Calculated properties

zinc telluride, carbon dopant on a zinc site / r2SCAN+rVV10 / d_min(C–Zn), q = -2: 1.92 Å / off-center displacement of C (charge state -2): 2.57 Å / d_min(C–Zn), q = -3: 1.92 Å / off-center displacement of C (charge state -3): 2.61 Å